{"compound": "amorphous SiO2 slab bearing 4.1 OH per square nanometer of surface", "system": "band of the symmetric N-C stretch of CH3 bonded to N (one mode per cell) at the reacting site before the step O-H* + O-SiMe2(NMe2)* → (O)2SiMe2* + HNMe2 (earlier: SiMe2(NMe2)2 binds at O-H and loses NMe2 as HNMe2), 1.5 nm² supercell", "method": "r2SCAN+rVV10", "remark": "one small patch, and a learned potential made the glass", "average length of the stretching bonds [angstrom]": 1.469, "Cartesian force constant of the bonded pair projected onto the bond axis [eV/Å²]": 18.8, "band composition (share of the assigned motion) [%]": 55}
{"compound": "hydroxyl-terminated monoclinic HfO2(-111) with 2.3 terminal and 2.3 bridged OH per nm²", "system": "band of the C-C stretch of CH bonded to two C and Ru (the lower in wavenumber of 2 such; one mode per cell) at the reacting site after the step O-H* + RuCp2 → O-Ru(C5H5)* + CpH, 1.3 nm² supercell", "method": "r2SCAN+rVV10", "remark": "the product may have lower forms", "average length of the stretching bonds [angstrom]": 1.432, "Cartesian force constant of the bonded pair projected onto the bond axis [eV/Å²]": 27.8, "band composition (share of the assigned motion) [%]": 80}